Computed values

r²SCAN0 gives copper aluminum ditelluride (space group I4̄2d) (biaxially strained by +3% in the (100) plane) a computed direct gap Eg,dir of 2.966 eV, a strain energy Es of 10.60 meV/atom and an average in-plane normal stress (+ tensile, − compressive) of 2.075 GPa. Experiment gives unstrained CuAlTe2 (I-42d) a band gap of 2.06 eV.
MACE-MPA-0+D3(BJ) (machine-learned potential) gives Lu₂NbPO₈ (space group P4̄2m) a V/N of 11 Å^3/atom.
r2SCAN gives calcium tungstate (space group I4₁/a) a lowest optical phonon frequency at Γ (imaginary shown as negative) of 84.79 cm-1, an ε∞ (isotropic average) of 3.605, a directionally averaged long-wavelength refractive index of 1.899 and a birefringence Δn (ne − no) of 0.012. Experimentally, it has an electronic permittivity of 3.65 (scheelite, in the basal plane), a refractive index of 1.92 (scheelite, at 589 nm, mean index) and a size of the birefringence of 0.017 (scheelite, at 589 nm).
HSE06+D3(BJ) predicts that ZrNbSe4 (space group P2/m) has a computed energy gap of 0.0 eV.
HSE12s predicts that CoCu₂Sn₂ (space group P6̄m2) (remark: without LO-TO splitting) has a maximum zone-center phonon frequency (no LO-TO splitting) of 260 cm-1.
DD-RSH-CAM gives barium sulfide (space group P6₃/mmc) a computed direct gap Eg,dir of 3.783 eV. When BaS (NaCl type, Fm-3m) is measured, the smallest direct gap is 3.94 eV (single crystal, 2 K, direct gap at X point).
PET-MAD-S 1.6 (machine-learned potential) predicts that Sr₂CuN₂ (space group I4/mmm) has a lowest optical phonon frequency at Γ (imaginary shown as negative) of 114.3 cm-1.
PET-OMat-S (machine-learned potential) predicts that Ga₄NSb₂As (space group I4̄2m) has an E_f of -0.1 eV atom⁻¹.
PBEsol gives CaAu2AgZn2 (space group P-3m1) (-1% biaxial strain in the (0001) plane) (remark: doubtful) a strain energy Es of 1.667 meV/atom.
PET-OMat-S (machine-learned potential) predicts that BaSr₂ZrAl₂O₉ (space group P3̄m1) (biaxially strained by +0.5% in the (0001) plane) has a lowest optical phonon frequency at Γ (imaginary shown as negative) of 92.23 cm-1.
PBEsol predicts that Ca2AgCd (space group P4/mmm) has a lowest optical phonon frequency at Γ (imaginary shown as negative) of 33.05 cm-1, a phonon-limited basal-plane resistivity at room temperature of 12.55 uOhm cm, a c-axis electron-phonon resistivity at room temperature of 12.59 uOhm cm, a dimensionless electron–phonon coupling λel-ph of 0.352 and an electron mean free path at room temperature of 8.571 nm.
HSE06 gives ordered Cd₀.₇₅Zn₀.₂₅O (space group P4̄3m) (biaxially strained by +0.5% in the (110) plane) a V/N of 15 Å^3/atom.